Simulation summary

formula	symmetry	case	theory	calculated band gap [eV]	lab value
HfSiC<sub>2</sub>	#186	-	DFT (PBE)	1.0	-
KLaTi<sub>2</sub>O<sub>6</sub>	#123	started as Amm2	MS2	2.3	-
HfTaAl<sub>2</sub>	#156	-	DFT (LDA)	0.0	-
ordered Hf<sub>0.8</sub>Zr<sub>0.2</sub>C	#166	-2.25% biaxial strain in the (0001) plane, other dimensions held	DFT (PBE)	0.0	-
CdTe<sub>5</sub>	#53	+1% uniaxial strain along [010]	r2SCAN+D3(BJ)-ATM	0.0	-
Cs<sub>2</sub>Sc<sub>2</sub>SO<sub>3</sub>	#166	-	hybrid DFT (HSE06)	4.0	-
Zn<sub>2</sub>GeSiN<sub>4</sub>	#4	+1% biaxial strain in the (001) plane	HSE06@PBE	4.2	-
Sc3InAl3N7	I4mm	-	DFT (PBE)	0.3	-
WMoSTe3	-	sheet	hybrid DFT (HSE06)	1.7	-
Ta<sub>2</sub>NbAsO<sub>10</sub>	#38	-	PBE0	5.4	-
MgHf<sub>2</sub>O<sub>5</sub>	#63	-0.5% biaxial strain in the (010) plane	DFT (PBEsol)	4.8	-
ordered Sn<sub>0.25</sub>Ge<sub>0.75</sub>Se	#6	-	DFT (PBE)	0.6	-
cubic zinc selenide	-	-	PBE0@PBE	3.1	band gap 2.7 eV (bulk)
ZrBr<sub>4</sub> (zirconium tetrabromide)	#13	+3% biaxial strain in the (001) plane	HSE06@PBE	4.3	-
normal spinel magnesium aluminate	-	-	HSE06@PBE	7.1	-
SnO<sub>2</sub> (tin dioxide)	#1	-	PBE0@PBE	4.7	SnO2 (rutile, P42/mnm): band gap 3.54 eV (298 K, direct)